Computed values

Formula & Case & Theory & Remark & log10[uptake rate on W(110) / uptake rate on Si3N4] at 150 °C & log10[uptake rate on W(110) / uptake rate on Si3N4] at 250 °C & log10[uptake rate on W(110) / uptake rate on Si3N4] at 350 °C \\
\hline
bare W(110) versus amorphous Si3N4 with surface densities of 4.3 nm⁻² NH2 and 4.3 nm⁻² NH & initial uptake of tetraisopropoxohafnium after the inhibitor acetic acid (100 Pa; a full layer wherever it stays), precursor pressure of 10 Pa & transition-state theory on optB88-vdW//r2SCAN+rVV10 (no better than guessing on published processes) & r2SCAN+rVV10 missed its lab check on sticking probabilities; first steps on ideal surfaces, not a film's selectivity; one patch of a glass that a learned potential made; the slab has a lower form; this approach missed its lab check on selectivity; uptake on W(110) is rough & -35.0 & -28.3 & -23.7 \\